Compound  Space group  Case  Theory  Remark  Result
sinoite (Si₂N₂O)  -  boron–phosphorus defect pair (B_Si–P_Si), charge +1, spin 1/2, about C1 symmetry, nucleus: O with 2 Si at 1.61 to 1.65 Å, 2.69 Å from the atom with the most spin  hybrid DFT (HSE06)  not fully relaxed  ¹⁷O HFC principal value Aii (lowest in magnitude) -7.86 MHz; principal component of A(¹⁷O) with the second-largest magnitude -7.95 MHz; oxygen-17 hyperfine interaction tensor eigenvalue farthest from zero -20.7 MHz; core-polarisation term of the isotropic ¹⁷O HFCC 3.13 MHz
amorphous In-Ga oxide (In:Ga = 1:2)  -  O atom (neighbours Ga at 1.83 Å (which has 4 O), Ga at 1.85 Å (4 O), In at 2.09 Å (6 O); 3.5 Å from the defect) at an O vacancy (charge +2; the missing O was bonded to 1 In and 2 Ga; nearest metals In at 2.4 Å, Ga at 2.5 Å, Ga at 2.6 Å, Ga at 2.8 Å and Ga at 3.2 Å), 1 eV broadening, energy scale calibrated to ZnO's measured peak  r²SCAN with a full core hole  such values missed their lab check; a learned potential made the glass; includes a lasting rearrangement of the glass  X-ray absorption onset E_onset at the O K edge (0.25 Mb criterion) 532.74 eV; O K-edge XAS centroid (528–548 eV) 538.90 eV; X-ray absorption peak energy Ep (O K edge, 1st of 3 peaks) 535.0 eV; energy of the 2nd of 3 maxima in the oxygen K-edge X-ray absorption spectrum 538.8 eV; O K-edge XAS peak energy E_peak (3rd of 3) 544.8 eV
monoclinic ZrO2  P21/c  Be on Zr's site, net spin 0 μB at charge 0 and 1 μB at charge -1, in a metastable form at charge -1  HISS  it has rearranged away from the named sites; the same atoms are lower as another defect; a lower electronic state was found; one charge is never the lowest (negative U); from an extrapolated curve; such values missed their lab check  E_rel (q = -1, from the q = 0 geometry) 4.48 eV
amorphous gallium-zinc oxide (5:1 Ga:Zn)  -  O atom (bonded to 3 Ga; 3.20 Å from the defect) at interstitial H (charge +1; as a hydroxyl; nearest metals Ga at 2.5 Å, Ga at 2.6 Å, Ga at 2.6 Å, Ga at 2.7 Å and Ga at 3.3 Å)  DFT (r2SCAN)  not checked against measurements; a learned potential made the glass; includes a lasting rearrangement of the glass; without the cell's charged background, about 0.2 eV higher per unit of positive charge; with the core hole its sign may differ  initial-state O 1s core-level binding energy shift relative to the O average in the defect-free film -0.11 eV; initial-state O 1s core-level binding energy shift relative to the same atom in the defect-free structure 0.00 eV
HCOOH* → COOH* + H* on Ru(0001) at a MeCp precoverage of 1.9 nm⁻²  -  1.59 nm² cell  RPBE//rev-vdW-DF2  any barrier to entering the layer is left out  apparent activation energy relative to the gas-phase reactant 0.50 eV
monoclinic HfO₂, space group P21/c, doped with gadolinium (6.25% of cation sites) and containing 1.56% compensating oxygen vacancies  -  clamped to the polar phase's (111) plane at +2% biaxial strain, in its own lowest orientation, one quasi-random Hf30Gd2O63 cell  DFT-PBEsol  not checked against measurements  energy referenced to the polar Pca21 film -6.4 meV per formula unit
ligand-exchange equilibrium [MoO(OH)₃(H₂O)] + C₂H₅NO₂ ⇌ [MoO(C₂H₄NO₂)(OH)₂(H₂O)] + H₂O in water  -  ligand, in any protonation state: glycinate  r²SCAN-D4/SMD//B3LYP-D4 with no outer waters  not checked against measurements, and ωB97M-V/SMD's mean absolute error on binding constants is 9.3 log units  common logarithm of the reaction equilibrium constant at 25 °C 2.6
amorphous phase of In-Ga-Zn-O with 2:1:2 cation stoichiometry  -  O atom (neighbours Zn at 1.99 Å (which has 4 O), In at 2.06 Å (5 O), In at 2.14 Å (6 O)), defect-free, quenched sample 4, 1 eV broadening, energy scale calibrated to ZnO's measured peak  LAK with a full core hole on r²SCAN geometries  not checked against measurements; a learned potential made the glass  O K-edge absorption cross section at the 1st of 4 peaks 0.87 Mb; peak absorption cross section at the oxygen K edge (2nd peak out of 4) 0.76 Mb; maximum cross-section of the 3rd of 4 peaks in the O K-edge absorption spectrum 0.61 Mb; peak absorption cross section σ_peak at the oxygen K edge (4th peak out of 4) 0.46 Mb
interstitial fluorine at the coincidence boundary between IrAl(110) and the O-terminated (0001) surface of α-quartz SiO₂  -  one solute atom per 1.27 nm², matched at 10:6 surface cells, rotated by 0°, SiO2 strained by 1.4% and -0.6%  DFT (r2SCAN)  not checked against measurements; an idealized interface, with no sites tried inside the SiO2; the partner has distorted; the host has moments that may be an artifact; the conductor would break within itself first; the fracture surfaces are metastable; the bare oxygen-rich face may have a lower form  free-surface segregation energy from an interstitial site in bulk IrAl (negative if bound), solute on the IrAl fracture surface -7.27 eV
amorphous phase of In-Ga-Zn-O with 1:4:1 cation stoichiometry  -  O atom (neighbours Ga at 1.83 Å (which has 4 O), Ga at 1.90 Å (4 O), Zn at 2.00 Å (4 O); 2.4 Å from the defect) at an O vacancy (charge +2; the missing O was bonded to 2 Ga and 1 Zn; nearest metals Ga at 2.3 Å, Zn at 2.4 Å, Ga at 2.6 Å, Ga at 3.5 Å and Ga at 3.6 Å)  DFT (r2SCAN)  not checked against measurements; a learned potential made the glass; without the cell's charged background, about 0.2 eV higher per unit of positive charge; with the core hole its sign may differ  initial-state O 1s core-level binding energy shift relative to the O average in the defect-free film 0.60 eV; initial-state O 1s core-level binding energy shift relative to the same atom in the defect-free structure 1.21 eV
ZnO  -  nitrogen–vacancy defect pair (N_O–Va_Zn), net spin 2 μB at charge +1 and 1 μB at charge 0, in a metastable form at charge +1  HISS  one charge is never the lowest (negative U); such values missed their lab check  E_rel (q = +1, from the q = 0 geometry) 1.49 eV; Huang–Rhys factor S for relaxation in charge state +1 from the geometry of charge state 0 45; ħω_eff, charge state q = +1, along the +1/0 configuration coordinate 30 meV; ħω_eff, charge state q = 0, along the +1/0 configuration coordinate 36 meV; luminescence band width at 0 K for capture of a hole by the defect with charge 0 0.52 eV
gaseous TaHCl4  -  name: tetrachlorohydridotantalum  binary-encounter-Bethe (BEB) theory on G0W0 levels//ωB97X-D3(BJ)  not checked against measurements  total electron-impact ionization cross section Q_ion(100 eV) 17.4 Å²; total electron-impact ionization cross section Q_ion(200 eV) 13.5 Å²; total electron-impact ionization cross section Q_ion(500 eV) 7.73 Å²; total electron-impact ionization cross section Q_ion(1000 eV) 4.64 Å²
pristine Ir(111)  -  ordered monolayer of the thiol C11H24S (R-SH → RS* + ½ H2, R = undecyl), 4.49 molecules per nm², 2 per cell  r²SCAN+rVV10 on rev-vdW-DF2 geometries  not checked against measurements; a thicker slab probably binds a little more strongly  reaction energy per molecule relative to the uncoated surface and gas-phase molecules (negative = favorable) -2.75 eV
4H-SiC  -  carbon–scandium defect pair (C_Si–Sc_Si), 4H polytype, charge 0, spin 1/2, on the hexagonal site of Si and the quasi-cubic site of Si, about Cs symmetry, nucleus: Sc with 4 C at 2.10 to 2.23 Å, part of the defect, 3.0 Å from the atom with the most spin  PBEsol on HSE06 geometries  -  net unpaired spin inside the atomic Voronoi polyhedron 0.010 electrons
amorphous indium-zinc oxide (5:1 In:Zn)  -  O atom (neighbours In at 2.03 Å (which has 6 O), In at 2.03 Å (6 O), In at 2.10 Å (6 O); 3.63 Å from the defect) at an O vacancy holding one H (charge -1; as H on metal; the missing O was bonded to 3 In; nearest metals In at 1.8 Å, In at 2.1 Å, In at 2.4 Å, In at 3.4 Å and In at 3.6 Å)  HSE06 ΔSCF on r²SCAN geometries  not checked against measurements; a learned potential made the glass; it may ionize in a larger cell; metals trap two of the electrons, and in HSE06 such forms are almost never as stable as charge +1; without the cell's charged background, about 0.2 eV higher per unit of positive charge  XPS chemical shift ΔEb of the O 1s level relative to its mean in the defect-free film -0.42 eV
Rh_3 supported on α-cristobalite SiO₂(101) at a surface NH₂ coverage of 4.9 nm⁻²  -  unreacted with the surface  rev-vdW-DF2  the same calculation in r2SCAN+rVV10 missed its lab check; may include a change of the surface itself; rests on an intact structure that is metastable against reacting with the surface; the surface is metastable, as it has a lower form  E(heaped or upright) − E(flat-lying) -0.30 eV